Formula & Space group & Case & Method & Result \\
\hline
NiHgIn4 & Cmmm & - & r2SCAN & ⟨σ$_{abs}$⟩/V over the 700–1350 nm band for a small sphere in H₂O 2.7 μm² per μm³; ⟨σ$_{abs}$⟩/V over the 400–700 nm band for a small sphere in H₂O 10.6 μm² per μm³ \\
Y$_{2}$C (diyttrium carbide) & Fd-3m & - & r²SCAN+rVV10 & ⟨σ$_{abs}$⟩/V over the 700–1350 nm band for a small sphere in H₂O 7.9 μm² per μm³; ⟨σ$_{abs}$⟩/V over the 400–700 nm band for a small sphere in H₂O 19.2 μm² per μm³ \\
LuMgPd$_{2}$ & P4/mmm & - & r2SCAN & ⟨σ$_{abs}$⟩/V over the 700–1350 nm band for a small sphere in H₂O 2.8 μm² per μm³; ⟨σ$_{abs}$⟩/V over the 400–700 nm band for a small sphere in H₂O 33.6 μm² per μm³ \\
Mg$_{2}$PtSi & P6$_{3}$/mmc & - & r2SCAN & ⟨σ$_{abs}$⟩/V over the 700–1350 nm band for a small sphere in H₂O 6.2 μm² per μm³; ⟨σ$_{abs}$⟩/V over the 400–700 nm band for a small sphere in H₂O 13.8 μm² per μm³ \\
Ti$_{5}$MoAu$_{2}$ & P-4m2 & - & r²SCAN+rVV10 & ⟨σ$_{abs}$⟩/V over the 700–1350 nm band for a small sphere in H₂O 3.1 μm² per μm³; ⟨σ$_{abs}$⟩/V over the 400–700 nm band for a small sphere in H₂O 15.0 μm² per μm³ \\
Ta$_{3}$W$_{5}$ReRu & P4mm & - & r2SCAN & ⟨σ$_{abs}$⟩/V over the 700–1350 nm band for a small sphere in H₂O 3.3 μm² per μm³; ⟨σ$_{abs}$⟩/V over the 400–700 nm band for a small sphere in H₂O 10.8 μm² per μm³ \\
LiScSi & P-62m & - & r2SCAN & ⟨σ$_{abs}$⟩/V over the 700–1350 nm band for a small sphere in H₂O 3.4 μm² per μm³; ⟨σ$_{abs}$⟩/V over the 400–700 nm band for a small sphere in H₂O 14.6 μm² per μm³ \\
HfIrSn$_{4}$ & P4/nbm & - & r2SCAN & ⟨σ$_{abs}$⟩/V over the 700–1350 nm band for a small sphere in H₂O 5.3 μm² per μm³; ⟨σ$_{abs}$⟩/V over the 400–700 nm band for a small sphere in H₂O 11.1 μm² per μm³ \\
Ir3Pd3Pt4H2 & Pmm2 & wavelength: 633, thickness: 10 & PBEsol & ⟨σ$_{abs}$⟩/V over the 700–1350 nm band for a small sphere in H₂O 1.8 μm² per μm³; average interband ε$_{2}$ from 800 to 2500 nm 82.4 \\
SrLu$_{2}$Pd$_{3}$ & P4/mmm & - & r2SCAN & ⟨σ$_{abs}$⟩/V over the 700–1350 nm band for a small sphere in H₂O 5.5 μm² per μm³; ⟨σ$_{abs}$⟩/V over the 400–700 nm band for a small sphere in H₂O 35.8 μm² per μm³ \\
YRu$_{2}$B$_{2}$ & Fddd & - & r2SCAN & ⟨σ$_{abs}$⟩/V over the 700–1350 nm band for a small sphere in H₂O 4.6 μm² per μm³; ⟨σ$_{abs}$⟩/V over the 400–700 nm band for a small sphere in H₂O 13.6 μm² per μm³ \\
LiMg2Pt & Fm-3m & - & r2SCAN & ⟨σ$_{abs}$⟩/V over the 700–1350 nm band for a small sphere in H₂O 2.6 μm² per μm³; ⟨σ$_{abs}$⟩/V over the 400–700 nm band for a small sphere in H₂O 34.9 μm² per μm³ \\
RbPt$_{4}$Si$_{4}$ & I4/m & - & r2SCAN & ⟨σ$_{abs}$⟩/V over the 700–1350 nm band for a small sphere in H₂O 3.2 μm² per μm³; ⟨σ$_{abs}$⟩/V over the 400–700 nm band for a small sphere in H₂O 6.5 μm² per μm³ \\
Sr2Ca2Pd & P4/mmm & - & r2SCAN & ⟨σ$_{abs}$⟩/V over the 700–1350 nm band for a small sphere in H₂O 6.6 μm² per μm³; ⟨σ$_{abs}$⟩/V over the 400–700 nm band for a small sphere in H₂O 60.8 μm² per μm³ \\
BaRhSn3 & I4mm & - & r2SCAN & ⟨σ$_{abs}$⟩/V over the 700–1350 nm band for a small sphere in H₂O 5.7 μm² per μm³; ⟨σ$_{abs}$⟩/V over the 400–700 nm band for a small sphere in H₂O 18.1 μm² per μm³ \\
MgZrRu$_{2}$ & Fm-3m & - & r²SCAN+rVV10 & ⟨σ$_{abs}$⟩/V over the 700–1350 nm band for a small sphere in H₂O 3.5 μm² per μm³; ⟨σ$_{abs}$⟩/V over the 400–700 nm band for a small sphere in H₂O 16.2 μm² per μm³ \\